DFT results

With r2SCAN meta-GGA, we obtain for S_{O} in cubic MgO [Fm3̄m] (q = 0) (remark: such values missed their lab check, which had only other elements; the frozen core may make Mg's shifts 10 to 20% too large) a Mg 2p core-electron binding energy shift ΔCEBE referenced to defect-free bulk (initial-state model, mean of 6 atoms at a distance of 2.3 Å from the defect centre) of 0.03 eV.